* FrCeAuS$_{3}$ in Cmcm: r2SCAN + SOC spin-splitting energy ΔE (VB) 0.00 meV, valence-band spin-splitting strength α$_{v}$ 0.00 eV Å, spin-splitting energy ΔE (CB) 0.00 meV, spin-splitting coefficient α$_{CB}$ 0.00 eV Å
* Y$_{3}$Sb$_{5}$O$_{12}$ in I-43m: r2SCAN shifted to the HSE06 gap direct-transition absorption onset at α = 10 × 10⁴ cm⁻¹ 4.27 eV, direct absorption coefficient at 589 nm 0.00 per μm, ideal solar cell efficiency for a 0.5 μm thick absorber with direct absorption only 0.0 %
* NaClF2 in R-3m: r²SCAN Bader volume averaged over Na sites 8.7 Å3, Bader volume averaged over Cl sites 26.4 Å3, Bader volume averaged over F sites 15.9 Å3
* Rb$_{5}$EuMo$_{4}$O$_{16}$ in P2/m: r²SCAN N$_{V}$ (300 K) 3.3e+20 cm⁻³, energy separation to the next valence band of the same spin 0.03 eV, ΔE to VB top of opposite spin 0.11 eV
* Cu$_{4}$SBr$_{3}$ in Pmn2$_{1}$: r²SCAN electronic density of states at the Fermi level N(E$_{F}$) 0.66 per eV per atom
* Sr$_{2}$GaSnBi in Pmmn, recoil-free γ-ray resonance absorption by tin-119: r2SCAN+rVV10 Sn Mössbauer isomer shift with respect to CaSnO$_{3}$ or SnO$_{2}$ 2.05 mm/s, Mössbauer quadrupole splitting of tin -0.74 mm/s, zz component of the Sn electric-field-gradient tensor in its principal axis system 8.86 ×10²¹ V/m², EFG asymmetry parameter η at the Sn site 0.24
* Ba$_{2}$ZnSnS$_{5}$ in Cmc2$_{1}$: r2SCAN+rVV10 number of 5p electrons per tin atom in filled states 2.0, number of 3p electrons per sulfur atom in filled states 5.1, VBM-referenced center of mass of the occupied S 3p partial DOS -1.78 eV
* BaIrAl4 in Pmma: r²SCAN abs. cross section per particle volume (small sphere in water, 400–700 nm) 15 μm²/μm³, abs. cross section per particle volume (small sphere in water, 700–1350 nm) 5.9 μm²/μm³
* Mg$_{3}$Zn$_{3}$Ga in C2/m: r²SCAN V/N 17.6 Å^3/atom
* La$_{4}$Ir$_{2}$Cu in C2/m: r²SCAN interband part of Im ε(ω) at a photon energy of 3 eV 11, interband part of Im ε(ω) at a photon energy of 5 eV 7.7
* RbU(SO$_{4}$)$_{2}$ in P6$_{3}$/mmc: r2SCAN+U number of 4p electrons per rubidium atom in filled states 6.0, VBM-referenced center of mass of the occupied Rb 4p partial DOS -11.10 eV, number of 6d electrons per uranium atom in filled states 1.0, VBM-referenced center of mass of the occupied U 6d partial DOS -7.09 eV, number of 5f electrons per uranium atom in filled states 3.2, VBM-referenced center of mass of the occupied U 5f partial DOS -0.10 eV
* Zr$_{5}$RuSb$_{3}$ in P6$_{3}$/mcm: r²SCAN ρλ along the worst axis 26.5 ×10⁻¹⁶ Ω m²